First-principles data

Al<sub>2</sub>NP in R-3m, +0.75% uniaxial strain along [1-100] / PET-OMat-S (machine-learned potential) / atomic volume 12.0 Å³/atom
KLiNb2O6 in R3 / DFT-PBEsol (remark: doubtful) / hole effective mass (harmonic mean over directions) 2.425 m_e
B3 MgSe / PBE+D3(BJ) / average high-frequency dielectric constant 4.639 / directionally averaged long-wavelength refractive index 2.154 / extraordinary minus ordinary refractive index 0.000; vs lab value: MgSe (rock salt, Fm-3m): refractive index 2.44 (at 589 nm); MgSe (rock-salt, Fm-3m): electronic permittivity 5.95
Pb<sub>2</sub>TeS in R-3m / PET-OMat-S (machine-learned potential) / atomic volume 31.0 Å³/atom
cadmoselite (CdSe) / DFT (LDA) / CBM effective mass 0.06 m_e; vs lab value: electron mass 0.13 m_e (wurtzite, 300 K)
In2GaAlO6 in P-6m2, -1% biaxial strain in the (0001) plane / DFT-PBE (remark: without LO-TO splitting) / highest-frequency Γ mode without LO–TO splitting 687 cm⁻¹
InAlO3 in R32, R32 order with 12% unlike pairs / SevenNet-0+D3(BJ) (machine-learned potential) / E<sub>rel</sub> (reference: R32 ordering, 75% unlike pairs) 3.896 meV/atom
Na<sub>2</sub>AlBC<sub>2</sub> in P-6m2 / MS2 (remark: doubtful: the gap is so narrow that the bands may be crossed or inverted) / calculated minimum vertical band gap 0.090 eV
rhombohedral BaTiO<sub>3</sub>, -1.6% uniaxial strain along [0001] / CHGNet 0.3.0+D3(BJ) (machine-learned potential) / total energy per atom referenced to zero strain 2.287 meV/atom / uniaxial stress (+ tensile, − compressive) -3.439 GPa
In<sub>5</sub>PAs<sub>2</sub>Sb<sub>2</sub> in R3m / PBE+D3(BJ) / atomic volume 30.8 Å³/atom
NbVN<sub>2</sub> in P4/mmm / DFT-PBEsol (remark: doubtful) / spin polarisation in the vicinity of the Fermi level 15.38 % / largest single-site spin moment (m<sub>max</sub>) 0.538 μB
CuNbO3 in R-3c, -2% biaxial strain in the (0001) plane / DFT-PBE (remark: doubtful) / ⟨σ<sub>∥</sub>⟩ (tension positive) -6.610 GPa